Calculated properties

## GaGe2In2ScTe6 (#5)
DFT (r2SCAN) results
remark: doubtful: the cell and its end members may not have kept one structure
formation energy referenced to the Imm2 phases of InGeGaTe3 and InGeScTe3: -10.33 meV atom⁻¹